Computed values

crystal & symmetry & functional & density of states N(E) averaged over approximately EF ± 0.2 eV [states/eV per atom] \\
\hline
hexagonal Ni₂La₂GeP & P6̄m2 & DFT (LDA) & 0.625 \\